formula, symmetry, case, functional, remark, binding energy of the solute–vacancy pair (positive values mean binding) [eV]
CMo, P6̄m2, "Mn diffusion via vacancies, on C's site, paired with a vacancy of C", RPBE on r2SCAN geometries, not checked against measurements, 0.26
Al₃Ni₂, P3̄m1, "Ca diffusion via vacancies, on Ni's site, paired with a vacancy of Ni", optB86b-vdW on r2SCAN geometries, not checked against measurements; the host rearranges differently round the pair and the lone vacancy; in the lowest pair an atom of Al has filled the Ni vacancy and left its own site empty, 2.40
ScAl, Pm-3m, "Ru migration by the vacancy mechanism, starting from Ru on Sc's site and a vacancy of Sc, whose lowest pair has Ru moved to Al's site", r2SCAN meta-GGA, not checked against measurements; may not be converged with the cell's size; the host rearranges differently round the pair and the lone vacancy, 0.24
MoP, P6̄m2, "Cr diffusion via vacancies, on Mo's site, paired with a vacancy of Mo", PBEsol on r2SCAN geometries, not checked against measurements, 0.02
TaB2, P6/mmm, "Be migration by the vacancy mechanism, on Ta's site, paired with a vacancy of Ta", RPBE on r2SCAN geometries, not checked against measurements, 0.47
Ti3SiC2, P63/mmc, "Fe migration by the vacancy mechanism, on Si's site, paired with a vacancy of Si", optB86b-vdW on r2SCAN geometries, not checked against measurements, -0.01
MoSi₂, I4/mmm, "Co diffusion via vacancies, on Mo's site, paired with a vacancy of Mo", RPBE on r2SCAN geometries, not checked against measurements; may not be converged with the cell's size, 0.17
CNTi₂, I4₁/amd, "Ti-vacancy-assisted migration of Ti-site Pt, an ordered alloy", optB86b-vdW on r2SCAN geometries, not checked against measurements, 0.49
NV, P6̄m2, "Cd diffusion via vacancies, on V's site, paired with a vacancy of V", r2SCAN meta-GGA, not checked against measurements; a structure wasn't relaxed in its final electronic state, 0.70
AlCTi₂, P6₃/mmc, "Cd diffusion via vacancies, on Al's site, paired with a vacancy of Al", optB86b-vdW on r2SCAN geometries, not checked against measurements, 0.11
TiB2, P6/mmm, "Re migration by the vacancy mechanism, on Ti's site, paired with a vacancy of Ti", r2SCAN meta-GGA, not checked against measurements; may not be converged with the cell's size, 0.81
Si₂Zr, Cmcm, "Ir diffusion via vacancies, on Si's site, paired with a vacancy of Si, axes c < a < b", PBEsol on r2SCAN geometries, not checked against measurements, -0.22